Computed values

crystal  symmetry  case  theory  remark  result
amorphous MoO₃ with 4.1 OH/nm² (model of the native oxide on Mo)  -  reaction O-[C3H9Si]* + MoO2Cl2 → O-MoOCl2(O[C3H9Si])* at a full inhibitor layer of (dimethylamino)trimethylsilane (bound by SiMe3(NMe2) + H* → SiC3H9* + C2H7N; 2.7 per nm²), lateral cell area: 1.46 nm²  ωB97M-V//r²SCAN+rVV10  not checked against measurements; from a constrained structure, not a true saddle; one patch of a glass that a learned potential made  transition-state energy relative to the separated reactants 0.52 eV; activation barrier from the adsorbed state 0.98 eV
the reaction Me-amd* + O* → CH3NC(CH3)NCH2* + OH* on Ni(111)  -  Me-amd: N,N'-dimethylacetamidinate  harmonic transition-state theory on optB88-vdW//rev-vdW-DF2  the same calculation in rev-vdW-DF2 missed its lab check on barriers  log10 of the site-normalized forward rate constant in s⁻¹ at unit coverages, 200 °C 0.5; log10 of the site-normalized forward rate constant in s⁻¹ at unit coverages, 300 °C 2.5; log10 of the site-normalized forward rate constant in s⁻¹ at unit coverages, 400 °C 3.9; log₁₀(k_−1/s⁻¹), reverse step, per site with θ = 1 for each reacting adsorbate, T = 300 °C 2.5
c-Si  -  -  PBEsol (partly with r²SCAN force constants)  -  frequency of the highest phonon mode 15.2 THz; directionally averaged slow transverse sound velocity 4.68 km s⁻¹; speed of sound of the fast TA branch averaged over all directions 5.24 km s⁻¹; orientation-averaged P-wave velocity VP 8.72 km s⁻¹
the gas-phase reaction Mg(iPr-amd)2 + H2O → Mg(OH)(iPr-amd) + HiPr-amd  -  iPr-amd: N,N'-diisopropylacetamidinato  PBE0-D3(BJ)  not checked against measurements  reaction enthalpy ΔHr at T = 298 K 61.9 kJ/mol; reaction entropy change at 298 K, 1 bar 66 J/(mol K)
bcc W(100) with 8.1 O atoms per nm², deposited at random and annealed  -  mean of 2 samples, 161 Å² surface cell  PBEsol + spin-orbit coupling + Boltzmann transport  the same calculation in r2SCAN missed its lab check; the bare face reconstructs in this cell  fraction of drift momentum lost in surface scattering, 1 - p (0 if specular) 0.722; one surface's contribution to (ρ − ρ0)d in a thick film 14.59 μΩ cm nm
wurtzite Ga₀.₇₅Sc₀.₂₅N alloyed with B at 2.08% of the cation sites  -  stress-free, single Ga₃₅Sc₁₂BN₄₈ special quasirandom structure, collective polarization reversal through the hexagonal-BN-like intermediate  DFT (LDA)  the same calculation in r2SCAN+rVV10 missed its lab check; real films switch at far lower fields  ideal coercive field from the steepest point of the switching energy profile, forward 23.7 MV/cm; homogeneous-switching coercive field from the path's steepest slope, backward 23.8 MV/cm
diamond-cubic Ge  Fd3̄m  point defect V_{Ge}, at the measured lattice, charge -2, spin 1, about C3v symmetry, nucleus: Ge with 4 Ge at 2.46 to 2.52 Å, 4.44 Å from the atom with the most spin, mean of 3 alike  DFT-HSE06  the ground state is unsure; probably depends on the cell's size; sensitive to the k-mesh; the isotropic part lacks core polarization  isotropic ⁷³Ge hyperfine constant -3.49 MHz; anisotropic ⁷³Ge hyperfine coupling constant b (A∥ = a + 2b) -0.53 MHz
rutile TiO₂ supercell (8 formula units) with 1 Y and 1 P substituting for Ti atoms  -  most stable of the configurations considered, sp. gr. P1, a ≤ b (ideal rutile axes), single domain at 0 K, cell fixed at its stress-free shape and volume  DFT (LDA)  the same calculation in r2SCAN+rVV10 missed its lab check; the cell is polar, so this may be a frozen ferroelectric's response; undoped rutile TiO2 comes out much too soft  smallest principal component of the static permittivity tensor 36.1; intermediate principal value of the static permittivity tensor 42.2; largest principal component of the total (electronic + ionic) static dielectric tensor 52.9
gas-phase reaction SiCl(CH3)3 + Si(OH)2(OSiH3)2 → Si(CH3)3(OSi(OH)(OSiH3)2) + HCl  -  second reactant: a molecular model of a geminal silanol; surface modeled: silica  r²SCAN-D4//ωB97X-D3(BJ)  not checked against measurements  enthalpy change of the reaction at 298 K -17.4 kJ/mol
amorphous InGaZnO4 of low density (5.24 g/cm³)  -  O atom (bonded to 2 In and 1 Ga; 3.67 Å from the defect) at an O vacancy holding one H (charge +1; as H on metal; the missing O was bonded to 2 Ga and 1 Zn; nearest metals Ga at 1.7 Å, Zn at 1.8 Å, Ga at 2.8 Å, Zn at 3.4 Å and Ga at 3.7 Å)  DFT-r2SCAN  not checked against measurements; a learned potential made the glass; the structure isn't a minimum in HSE06; includes a lasting rearrangement of the glass; without the cell's charged background, about 0.2 eV higher per unit of positive charge; with the core hole its sign may differ  ΔEB(O 1s, initial state) with respect to the pristine-film O average 0.29 eV; initial-state oxygen 1s core-electron binding energy minus that of the same atom without the defect -0.01 eV
tetragonal (P42/nmc) Hf₀.₅Zr₀.₅O₂ doped with 6.25 at.% Si (cation basis)  -  film constrained in plane to the (001) net of the polar phase, biaxially strained by -3%, own lowest-energy orientation, alloy modeled by one Hf₁₅Zr₁₅Si₂O₆₄ SQS  r²SCAN+rVV10  not checked against measurements; the tetragonal cell is distorted, and is tetragonal only on average  min(apc, bpc, cpc) 4.872 angstrom; intermediate axis length of the pseudocubic unit cell 5.135 angstrom; longest pseudocubic lattice constant 5.265 angstrom
pristine Ir(111)  -  surface Ir atom (bonded to 9 Ir, and to Si of the adsorbate; 0.1 Å above the adsorbate-free surface's top heavy atom; one of 2 alike) beside the adsorbed product of the step SiMe3* → SiMe2* + Me* (earlier: SiMe3(NMe2) dissociates at its bond to NMe2), adsorption density 0.98 nm⁻²  r²SCAN on r²SCAN+rVV10 geometries  the product may have lower forms  atoms-in-molecules (AIM) charge on Ir in the ground state -0.47 e; net Bader charge of the core-ionized iridium atom, core-hole charge included -0.58 e
amorphous indium-gallium oxide (1:5 In:Ga)  -  Ga atom (neighbours O at 1.84, 1.88 and 1.89 Å; H at 1.58 Å; nearest metal Ga at 2.77 Å; 1.58 Å from the defect) at an O vacancy holding one H (charge 0; as H on metal; the missing O was bonded to 1 In and 2 Ga; nearest metals Ga at 1.8 Å, Ga at 2.0 Å, In at 2.1 Å, Ga at 3.6 Å and Ga at 3.6 Å)  DFT-r2SCAN  not checked against measurements; a learned potential made the glass; it may ionize in a larger cell; this method's Ga and In couplings were 30 to 70% too small in two measured radicals; the isotropic part lacks core polarization; this form is never the stable one in HSE06  isotropic ⁶⁹Ga hyperfine interaction A_iso 143 MHz; smallest-magnitude principal value of the ⁶⁹Ga hyperfine tensor 134 MHz; intermediate-magnitude principal value of the ⁶⁹Ga hyperfine tensor 135 MHz; ⁶⁹Ga HFC tensor principal value of greatest magnitude 161 MHz
gaseous MgH(NEtMe)⁻  -  doublet, anion of: (ethylmethylamido)hydridomagnesium  ωB97X-D3(BJ)  -  central atom–ligand distance d(Mg–H) 1.786 angstrom; Mg-N internuclear distance 1.975 angstrom; angle between the Mg–H and Mg–N bonds 118 °
perovskite-phase BaTiO₃  -  (001) film clamped to the lattice of SrMoO3, space group Cm, pseudocubic axes a ≤ b  PBEsol on r²SCAN+rVV10 geometries  this method missed its lab check  ε∞ along a 6.20; b-axis optical permittivity 6.20; optical-frequency dielectric constant for E ∥ c 5.62
pristine TiN(100)  -  Ru atom (bonded to 7 C) of intact adsorbed tricarbonyl(1,3-cyclohexadiene)ruthenium, adsorption density 0.86 nm⁻²  PBEsol ΔSCF on r²SCAN+rVV10 geometries  not checked against measurements; less sure for a transition metal in a compound  core-level Ru 3d5/2 binding-energy shift (relative to Ru bonded to 7 C in gaseous Ru(chd)(CO)3, after adding the adsorbate-free surface's work function) -2.73 eV
amorphous Si₂₈B₂₄N₅₄C₈H₁₀ cell representing SiBCN with 8 at.% H  -  reaction Si-C + NH3 → Si-NH2 + H-C of one molecule with one Si-C bond, at one 1.77 Å bond picked for a low transition state and for a low product, with the attacked Si bonded to 2 N and 1 C, and the leaving C to 1 B and 2 Si at angles of 110° and 117° to the bond  r²SCAN+rVV10  the glass is a bond-switching model; this glass's gap and easiest reactions may be those of defects; the attacked bond doesn't fully break  ZPE of the transition state minus that of the free gas and the empty glass -0.02 eV
an isolated pair of neutral Zr and Tl atoms  -  lowest electronic state found, spin-unrestricted  scalar-relativistic r²SCAN  -  S² expectation value at an internuclear distance of 1.4 Å 8.76; S² expectation value at an internuclear distance of 1.5 Å 8.76; S² expectation value at an internuclear distance of 1.6 Å 3.77; S² expectation value at an internuclear distance of 1.8 Å 3.78; S² expectation value at an internuclear distance of 2 Å 3.81; S² expectation value at an internuclear distance of 2.2 Å 8.76
Nb-doped monoclinic Hf₀.₅Zr₀.₅O₂ (P21/c) with 12.5% of cation sites doped and charge-compensating cation vacancies on 3.12% of cation sites  -  zero external stress, random alloy modelled by one Zr₁₄Hf₁₃Nb₄O₆₄ SQS  DFT (LDA)  not checked against measurements  min(apc, bpc, cpc) 5.048 angstrom; intermediate axis length of the pseudocubic unit cell 5.148 angstrom; longest pseudocubic lattice constant 5.207 angstrom
interstitial hydrogen in amorphous indium gallium zinc oxide (In:Ga:Zn = 2:2:1)  -  model 4 (168 atoms/cell)  DD-PBE0 + transition-state theory with r²SCAN prefactors  a learned potential made the glass; the activation energy is too high, to judge by measurements  Arrhenius activation energy of the defect diffusivity (q = +1, 100–400 °C) 1.19 eV; Arrhenius pre-exponential of the diffusivity as log10(D0 in cm²/s), q = +1, T = 100–400 °C -2.3
reaction 2 Ni(CH2CHCH2)2(g) + SiH3CH3(g) → Ni2Si(s) + 7/2 CH3CHCH2(g) + 1/2 CH2CCH2(g) + CH3(g)  -  -  r²SCAN+rVV10//rev-vdW-DF2  this method missed its lab check, putting depositions too far uphill  electronic reaction energy ΔEr -2.15 eV; reaction free energy at 200 °C with each gas at 1 bar -3.73 eV; reaction free energy at 300 °C with each gas at 1 bar -4.08 eV; reaction free energy at 400 °C with each gas at 1 bar -4.42 eV
wurtzite AlN with Mg on 8.33% of the cation sites and Si on 8.33% of the cation sites  -  (0001) film at +1% biaxial strain, one quasi-random Al40Mg4Si4N48 cell  DFT-r2SCAN  not checked against measurements  low-frequency dielectric constant for E ⊥ c, clamped cell 8.16; static k value along c at fixed strain 9.52
short-circuited Mo(110)/Hf₀.₅Zr₀.₅O₂(001)/Mo(110) capacitor with a polar Pca2_1 film  -  8 cation planes thick, ordered alloy, bcc Mo strained to fit the film, abrupt single-domain model, polarization counted from cubic fluorite, with 1/2 N added for each outermost cation at its top interface, at the top electrode  LDA on r²SCAN+rVV10 geometries  the same calculation in r2SCAN+rVV10 missed its lab check; includes any change in the interface's bonding  change in electron Schottky barrier height on polarization reversal (P away from minus toward the electrode) -0.08 eV
amorphous HfO2 with 6.7 OH per nm²  -  reaction EtOH → OEt* + H* (by O-H scission; EtOH = ethanol), 1.19 nm² cell  r²SCAN+rVV10  not checked against measurements; one patch of a glass that a learned potential made  adsorbed-product state energy with respect to the isolated reactants -1.04 eV
gas-phase ion-pair dissociation e⁻ + MoO₂(OH) → MoO(OH)⁺ + O⁻ + e⁻  -  -  B2GP-PLYP-D3(BJ)//ωB97X-D3(BJ)  not checked against measurements  thermodynamic threshold energy at 0 K 13.00 eV
rutile SnO2  P42/mnm  vacancy of Sn next to interstitial H, charge -2, spin 1/2, about C1 symmetry, nucleus: Sn with 6 O at 1.95 to 2.09 Å, 4.74 Å from the atom with the most spin  r²SCAN on HSE06 geometries  -  ∫(ρ↑ − ρ↓) dV over the atom's Voronoi cell 0.000 electrons
the reaction CH3C(CH3)CH3* → CH3C(CH2)CH3* + H* on Ru/Si-terminated CsCl-type RuSi(110)  -  -  harmonic transition-state theory on optB88-vdW//rev-vdW-DF2  the same calculation in rev-vdW-DF2 missed its lab check on barriers  log10 of the forward rate constant in s⁻¹ at 200 °C 8.8; log10 of the forward rate constant in s⁻¹ at 300 °C 9.7; log10 of the forward rate constant in s⁻¹ at 400 °C 10.4; log₁₀(k_−1/s⁻¹), reverse step, per site with θ = 1 for each reacting adsorbate, T = 300 °C 9.5
supported In_2 cluster on a single layer of MoS₂  -  most stable configuration found, no reaction with the surface  DFT-PBEsol  the same calculation in r2SCAN+rVV10 missed its lab check  cluster binding energy per atom vs. separated adatoms on the surface (positive = bound) 0.17 eV; E_(N−1) + E1 − EN (adsorbed clusters and isolated adatom) 0.35 eV; energy released per atom on forming the adsorbed cluster from free gas-phase atoms (positive if exothermic) 1.47 eV
α-Al2O3  R-3c  Y on Al's site, neutral, averaged over directions  r²SCAN + T-matrix and Boltzmann transport  this method missed its lab check  lattice contribution to the thermal conductivity at 300 K with 1 × 10¹⁷ defects per cm³ 39.5 W/m·K; phonon thermal conductivity at 300 K and a defect density of 1 × 10¹⁸ cm⁻³ 39.2 W/m·K; lattice thermal conductivity at 300 K for a defect concentration of 1 × 10¹⁹ cm⁻³ 37.1 W/m·K; lattice thermal conductivity κL (300 K, 1e20 defects/cm³) 28.1 W/m·K; lattice thermal conductivity κL (300 K, 1e21 defects/cm³) 13.6 W/m·K
Co(0001) with adsorbed WF₆ and no other surface species or termination layer  -  1.19 intact molecules per nm²  r²SCAN+rVV10  partly dissociated, with a bond stretched by over 18%  net Bader charge of the adsorbate -1.31 e; work function change upon adsorption 0.79 eV; absolute Hirshfeld spin moment of the adsorbate 0.54 μ_B
third transition state in the aqueous cleavage of the Si-O bond of Si(OH)2(O⁻)-OSiH3 (a cluster model of SiO2 in an alkali) by acid hydrolysis with H3O⁺  -  3 further explicit waters, etchant at 1 mol/L, associative path; at this point: Si-O breaks and H transfer  B3LYP-D4/C-PCM  -  length of the Si–O bond to the leaving group 1.891 angstrom; abs(ν_imag) 590 cm^-1
bond-breaking step that turns adsorbed SiHCl₂ into adsorbed SiHCl plus chlorine adatom on Co/Si-terminated CoSi(100)  -  -  harmonic transition-state theory on optB88-vdW//rev-vdW-DF2  the same calculation in rev-vdW-DF2 missed its lab check on barriers  log10 of the forward rate constant in s⁻¹ at 200 °C 10.6; log10 of the forward rate constant in s⁻¹ at 300 °C 11.0; log10 of the forward rate constant in s⁻¹ at 400 °C 11.3; log₁₀(k_−1/s⁻¹), reverse step, per site with θ = 1 for each reacting adsorbate, T = 300 °C 11.8